Calculated properties

- bare Cu(111), reaction [C4H9S]* + HfCp(OMe)3 → OMe* + [C4H9S]Hf(C5H5)(OMe)2 (HfCp(OMe)3 = (cyclopentadienyl)trimethoxohafnium) at a full inhibitor layer of butanethiol (bound by BuSH → C4H9S* + ½ H2; 6.1 per nm²), less one molecule per cell,, 1.48 nm² cell, gas at 10 Pa: transition-state theory on r2SCAN+rVV10 (remark: not checked against measurements; from a constrained structure, not a true saddle; with estimated vibrations) log10 of the net rate per site in s⁻¹ at 150 °C, for this reaction in the absence of competing ones -31.4, log10 of the net rate per site in s⁻¹ at 250 °C, for this reaction in the absence of competing ones -26.2, log10 of the net rate per site in s⁻¹ at 350 °C, for this reaction in the absence of competing ones -22.6
- bare (100) face of TiN, reaction [C4H6O2]H* + RuO4 → [C4H6O2]ORuO2(OH)* at a full inhibitor layer of butanoic acid (bound by nPrCOOH → C4H7O2* + ½ H2; 5.6 per nm²), lateral cell area: 1.78 nm²: r2SCAN+rVV10 (remark: not checked against measurements) energy of the adsorbed products relative to the separated reactants -1.35 eV
- pristine Ru(0001), reaction [C2H3O2]* + Ru(C6H6)(chd) → [C2H3O2]Ru(C6H6)* + chd (Ru(C6H6)(chd) = (benzene)(1,3-cyclohexadiene)ruthenium) at a full inhibitor layer of acetic acid (bound by AcOH → C2H3O2* + ½ H2; 7.6 per nm²), less one molecule per cell,, supercell area 1.57 nm², p_gas = 10 Pa: transition-state theory on r2SCAN+rVV10 (remark: not checked against measurements; from a constrained structure, not a true saddle; with estimated vibrations) log10 of the net rate per site in s⁻¹ at 150 °C, for this reaction in the absence of competing ones -27.0, log10 of the net rate per site in s⁻¹ at 250 °C, for this reaction in the absence of competing ones -22.0
- OH-terminated amorphous HfO₂ (6.7 OH nm⁻²), reaction Hf(NMe2)4 → HfC8H24N4(H)* (in which the surface's O-H bond parts, with what it took from the surface in brackets; Hf(NMe2)4 = tetrakis(dimethylamido)hafnium) at a full inhibitor layer of butanoic acid (bound by nPrCOOH + OH* → C4H7O2* + H2O; 5.0 per nm²), lateral cell area: 1.19 nm²: optB88-vdW//r2SCAN+rVV10 (remark: not checked against measurements; a higher saddle may lie on the way; a surface atom is drawn up, over an unknown barrier; an unconfirmed saddle; one patch of a glass that a learned potential made) ΔE‡ relative to the separated reactants 2.19 eV, reaction barrier from the adsorbed state 3.16 eV
- bare W(110), reaction [C8H18O3P]* + MoCl5 → Cl* + [C8H18O3P]MoCl4* at a full inhibitor layer of octylphosphonic acid (bound by OctPO3H2 → PC8H18O3* + ½ H2; 5.4 per nm²), less one molecule per cell,, 1.48 nm² cell: rev-vdW-DF2//r2SCAN+rVV10 (remark: not checked against measurements; the reference layer relaxed to a lower form) energy of the adsorbed products relative to the separated reactants -1.59 eV
- OH-terminated wurtzite ZnO(0001) with a bridging hydroxyl density of 5.6 nm⁻², reaction O-H* + HfCl4 → O-HfCl3* + HCl at a full inhibitor layer of butanethiol (bound by BuSH + OH* → C4H9S* + H2O; 5.5 per nm²), less one molecule per cell,, supercell area 1.44 nm², p_gas = 10 Pa: transition-state theory on r2SCAN+rVV10 (remark: not checked against measurements; from a constrained structure, not a true saddle; other bonds change too; the polar slab has an unscreened field; the top may be a constrained point on the way into the layer; with estimated vibrations) log10 of the net rate per site in s⁻¹ at 150 °C, for this reaction in the absence of competing ones 0.8, log10 of the net rate per site in s⁻¹ at 250 °C, for this reaction in the absence of competing ones 0.4, log10 of the net rate per site in s⁻¹ at 350 °C, for this reaction in the absence of competing ones 0.2
- hydroxylated monoclinic ZrO2(-111), with 4.5 bridging OH per nm², reaction O-H* + Ru(C6H6)(chd) → O-Ru(chd)(C6H6·H)* (Ru(C6H6)(chd) = (benzene)(1,3-cyclohexadiene)ruthenium), 1.33 nm² cell: rev-vdW-DF2//r2SCAN+rVV10 (remark: r2SCAN+rVV10 missed its lab check on barriers; a higher saddle may lie on the way; a lower path may exist) reaction barrier from the adsorbed state 2.17 eV, ΔE‡ relative to the separated reactants 1.39 eV
- α-cristobalite SiO₂(101) surface with 4.9 Si-H groups per nm², reaction Si-H* + Ru(PhEt)(Et-chd) → Si-Ru(Et-chd)(PhEt·H)* (Ru(PhEt)(Et-chd) = (1-ethyl-1,4-cyclohexadiene)(ethylbenzene)ruthenium), supercell area 1.63 nm², p_gas = 10 Pa: transition-state theory on rev-vdW-DF2//r2SCAN+rVV10 (remark: this method missed its lab check on sticking probabilities; a lower path may exist; with estimated vibrations) base-10 logarithm of the unimolecular rate constant from the adsorbed state in s⁻¹ at 250 °C -0.9
- pristine Mo(110), reaction Ru(tmm)(CO)3 → Ru(tmm)(CO)2* + CO* (Ru(tmm)(CO)3 = tricarbonyl(trimethylenemethane)ruthenium) at a full inhibitor layer of acetic acid (bound by AcOH → C2H3O* + O* + ½ H2; 3.9 per nm²), less one molecule per cell,, supercell area 1.54 nm², p_gas = 10 Pa: transition-state theory on rev-vdW-DF2//r2SCAN+rVV10 (remark: not checked against measurements; from a constrained structure, not a true saddle; the inhibitors move aside, over an unknown barrier; the top is only an upper limit; the top may be a constrained point on the way into the layer; with estimated vibrations) log10 of the net rate per site in s⁻¹ at 150 °C, for this reaction in the absence of competing ones -13.0, log10 of the net rate per site in s⁻¹ at 250 °C, for this reaction in the absence of competing ones -11.1, log10 of the net rate per site in s⁻¹ at 350 °C, for this reaction in the absence of competing ones -9.7
- (2×1)-reconstructed Si₀.₅Ge₀.₅(100) with each dimer atom capped by one H, reaction GeCl4 → GeCl3* + Cl* (opening one of the surface's Si-Ge bonds), supercell area 1.22 nm², p_gas = 10 Pa: transition-state theory on r2SCAN+rVV10 (remark: this method missed its lab check on sticking probabilities; a lower path may exist; an upper limit; one random arrangement of the alloy; other bonds change too; with estimated vibrations) lg(A/s⁻¹) for the forward reaction of the adsorbed reactant, T = 250 °C 12.4, base-10 logarithm of the unimolecular rate constant from the adsorbed state in s⁻¹ at 250 °C -2.7
- amorphous WO3 with 4.1 OH per nm² (a model of tungsten's native oxide), carrying the product of O-H* + Ru(dmpd)2 → O-Ru(dmpd)* + Hdmpd, H2 adsorbed, supercell area 1.46 nm², p_gas = 10 Pa: transition-state theory on rev-vdW-DF2//r2SCAN+rVV10 (remark: not checked against measurements; one patch of a glass that a learned potential made; the precursor's own reaction is doubtful) log10(θ) at adsorption-desorption equilibrium for the intact molecule, 250 °C, reactions ignored -7.0
- pristine Pt(111), bis(2,4-dimethylpentadienyl)ruthenium adsorbed, lateral cell area: 1.07 nm²: r2SCAN+rVV10 (remark: its electronic state is in doubt; the adsorbed molecule has a nearly broken bond) dipole moment change per cell upon adsorption (positive end outward = positive) 1.13 e Å, Δφ on adsorption -1.93 eV, ΔE_ZPE of adsorption -0.04 eV, molar entropy of adsorption (harmonic) at 250 °C and 1 bar -233 J/(mol K)